Simulation summary

Ru2GeSi (P21), (001) face, 14.3 Å film
functional: LDA
remark: doubtful: it includes the strain energy of another functional's geometry
surface energy σ: 2.6 J/m2

PtCuO2 (Pmna), (110) face, 9.9 Å film
functional: PBEsol
surface energy σ: 1.4 J/m2

MoPb2 (P6222), (0001) face, 7.6 Å film
functional: PBEsol
surface energy σ: 0.3 J/m2

M'-YTaO4 (P2/c), (010) face, 10.8 Å film
functional: MACE-MPA-0 (machine-learned potential)
surface energy σ: 0.6 J/m2